DFT results

CCoMgRh2 in #123 by r2SCAN -> magnetic moment 0.00 μB per atom
AsLa2P in #166 by r²SCAN+rVV10 -> bulk over shear modulus 1.61, longitudinal sound speed 4.95 km/s, transverse sound speed 2.89 km/s, mean sound speed 3.20 km/s, Debye temperature 312 K, minimum lattice thermal conductivity 0.64 W/(m K)